substitution of Si by As at the coincidence interface formed by the Si-terminated (111) surface of NiSi2 and the Ta-terminated (0001) surface of WC-type TaN, minimum-energy site, areal solute density 1/0.88 nm⁻², commensurate 7:12 surface cells, θ = 10.9°, ε(TaN) = -1%, -1% | r2SCAN meta-GGA (remark: an idealized interface, with no sites tried inside the TaN) | nearest Ni neighbor distance of the As solute 2.36 Å | nearest Ta neighbor distance of the As solute 2.65 Å | nearest Si neighbor distance of the As solute 2.88 Å | Bader charge of solute As -0.64 e | V_Voronoi of the As solute 15.4 Å3
adsorbate-free CoSi2(111) cut to expose an intact Si-Co-Si sandwich layer, surface Si atom (bonded to 3 Co and Si, and to Cl and Mo of the adsorbate; 0.1 Å above the adsorbate-free surface's top heavy atom) beside reacted MoOCl4 (split into Cl2MoO (on Co and Si), Cl (on Si) and Cl (on Co and Si)), coverage = 0.91/nm2 | r2SCAN+rVV10 (remark: other products may be lower) | length of the shortest silicon–cobalt bond 2.21 Å | max. Si-Co bond distance 2.35 Å | d(Si–Si) 2.52 Å | r(Si_surf–Cl_ads) 2.17 Å | r(Si_surf–Mo_ads) 2.55 Å
AlAs [F-43m], primary knock-on arsenic atom, PKA coordinated by 4 Al, 144-atom supercell, 0 K, recoil direction [0.17 -1 0.01], 48° from the direction to a bonded neighbor, impact parameter 1.6 Å with the Al atom 4.4 Å ahead | r2SCAN molecular dynamics | highest kinetic energy reached by any atom except the primary knock-on atom after a recoil of 17.2 eV 1.7 eV
the gas-phase ligand exchange CuI + Al(CH3)2Cl → CuCl + Al(CH3)2I | collision-limit rate theory on r2SCAN-D4//ωB97X-D3(BJ) (remark: not checked against measurements; no saddle was found, and the real rate may be far lower; the pair may be trapped as a complex) | log10 of an upper limit on the rate constant (cm³ molecule⁻¹ s⁻¹) at 100 °C in the high-pressure limit -17.4 | log10 of an upper limit on the rate constant (cm³ molecule⁻¹ s⁻¹) at 200 °C in the high-pressure limit -15.7 | log10 of an upper limit on the rate constant (cm³ molecule⁻¹ s⁻¹) at 300 °C in the high-pressure limit -14.6 | log10 of an upper limit on the rate constant (cm³ molecule⁻¹ s⁻¹) at 400 °C in the high-pressure limit -13.8
bare Cu(111) surface, surface Cu atom (bonded to 9 Cu, and to Ti of the adsorbate; 0.1 Å above the adsorbate-free surface's top heavy atom) beside intact adsorbed Ti(NMe2)4, coverage = 0.67/nm2 | RPBE ΔSCF on r2SCAN+rVV10 geometries (remark: its lab check passed, but had no case like this) | Cu 2p3/2 binding energy (referenced to the Fermi level, calibrated to one measured line) 932.57 eV | copper 2p3/2 core-electron binding energy shift (ΔCEBE) from the same level in the substrate -0.24 eV
3C-SiC(001)-2×1 with H on all other surface sites, reaction SiH2(g) → SiH2* (addition to dangling bonds; the Si atom bridges the two sites) at the two atoms of one dimer (bare Si and bare Si), 1.52 nm² simulation cell | r2SCAN+rVV10 (remark: this method missed its lab check on barriers; no saddle was found) | activation energy from the start of the reaction path 0.00 eV
the gas-phase abstraction Al(C2H5)3 + H → Al(CH3CH)(C2H5)2 + H2 | PW6B95-D3(BJ)//ωB97X-D3(BJ) (remark: the same calculation in ωB97M-V missed its lab check on activation energies) | enthalpy barrier at 298 K with respect to the free reactants on the doublet potential energy surface 7.5 kJ/mol
the gas-phase dissociation Mo(CO)(PMe3) → Mo(CO) + PMe3 | CCSD(T)//ωB97X-D3(BJ) (remark: not checked against measurements; some of this molecule's thresholds have a large triples correction) | BDE at 0 K 1.74 eV
gaseous Si2H3, name: disilenyl radical | binary-encounter-Bethe (BEB) theory on G0W0 levels//ωB97X-D3(BJ) (remark: this method missed its lab check) | maximum total electron ionization cross section σ_max 9.53 Å²
interstitial hydrogen close to the interface of a-HfO2 on 1L MoS2, depth 0.4 Å in 1L-MoS2 (from interface 2), 1 O neighbours at q = +1, 1 S neighbours at q = -1 | HSE06+D3(BJ) (remark: one site in one model; one charge is only metastable; this method missed its lab check) | CTL (+1/0) referenced to the VBM of single-layer MoS2 4.30 eV | (+1/0) CTL below the CBM of monolayer MoS2 -2.18 eV | E(+1/0) − EV, with EV of amorphous HfO2 5.21 eV | thermodynamic transition level (+1/0), energy below the conduction band minimum of amorphous HfO2 0.34 eV | CTL (+1/-1) referenced to the VBM of single-layer MoS2 3.01 eV | (+1/-1) CTL below the CBM of monolayer MoS2 -0.89 eV
a-SiO2 with F at an areal density of 4.1 × 10¹⁴ cm⁻², etch step (*O)SiF3 + ClF3(g) → *OClF2 + SiF4(g) (ClF3 breaking the last Si-O back bond; once the site has reacted with 2 HF), scission of the 1.60 Å bond at the Si with starting bonds Si-F 1.56, 1.57, 1.57 Å and Si-O 1.60 Å, in-plane cell area 1.45 nm² | RPBE//r2SCAN+rVV10 (remark: not checked against measurements; one patch of a glass that a learned potential made; one site of one small amorphous model; the surface is metastable, as it has a lower form) | pre-reaction adsorption energy (negative = favorable) -0.09 eV | ΣE(isolated products) − ΣE(isolated reactants) 0.30 eV | energy of reaction for the most favourable site examined, with reactants and products at infinite separation -0.51 eV | energy change on forming the adsorbed products from the separated reactants 0.45 eV
B4 ZnO, Ag_Zn-N_O associate, charge +2, C1 but nearly Cs symmetry, local vibrational mode: the only one, mainly a stretch of O-N | r2SCAN meta-GGA | kinetic energy distribution (KED) fraction for the N atom in the defect 0.54 | mode kinetic energy fraction on O at 1.27 Å from the defect's N 0.46 | inclination to the c axis of the motion of the nitrogen atom in the defect 68 deg
the reaction Al(Me-amd)Cl2* → AlCl2* + Me-amd* on Al/Cu-terminated θ-CuAl2(101), Me-amd: N,N'-dimethylacetamidinate | r2SCAN+rVV10//rev-vdW-DF2 (remark: the same calculation in rev-vdW-DF2 missed its lab check; the top lies below the separated reactants or products) | energy barrier for the surface reaction from the adsorbed initial state 0.31 eV | transition-state energy relative to the gas-phase reactant -1.49 eV
the reaction H2O2* → 2 OH* on Mo(110) precovered with 3.6 PF3 per nm², 1.12 nm² cell | harmonic transition-state theory on optB88-vdW//rev-vdW-DF2 (remark: the same calculation in rev-vdW-DF2 missed its lab check on clean surfaces' barriers; a lower path, on which other bonds change too, may exist; no saddle, as the path falls straight to the products; may be too fast, as any rise to the separated fragments isn't counted; a reactant or product has no intact minimum) | log₁₀(k_−1/s⁻¹), reverse step, per site with θ = 1 for each reacting adsorbate, T = 300 °C -34.9
wurtzite AlN [P63mc], point defect Tc_Al, charge -2, spin 2, about Cs symmetry, nucleus: Al with 4 N at 1.81 to 1.92 Å, 3.27 Å from the atom with the most spin, mean of 2 alike | r2SCAN on HSE06 geometries (remark: the isotropic part lacks core polarization) | ²⁷Al Fermi contact coupling A_iso 3.49 MHz | ²⁷Al dipolar hyperfine coupling b (A∥ = a_iso + 2b) -0.39 MHz
protonolysis reaction Ga(CH3)I2(g) + HI(g) → GaI3(g) + CH4(g) | PW6B95-D3(BJ)//ωB97X-D3(BJ) (remark: the same calculation in ωB97M-V missed its lab check on activation energies) | singlet TS enthalpy relative to isolated reactants (T = 298 K) 47.9 kJ/mol